- cubic Zn$_3$CdSe$_4$ (P$\bar{4}$3m): DFT (r2SCAN) bulk modulus 61 GPa
- orthorhombic In$_3$Pt$_2$Sc$_2$Y (Amm2): DFT (r2SCAN) states at Fermi level with spin-orbit coupling 0.51 per eV per atom
- tetragonal Pu$_2$SrRb$_2$O$_7$ (I4/mmm): hybrid DFT (HSE06) calculated band gap 2.33 eV
- tetragonal AlGa$_3$Ni$_4$La$_2$ (P$\bar{4}$m2): DFT (r2SCAN) quadrupole coupling size (Al) 2.37 MHz, highest NQR line (Al) 0.710 MHz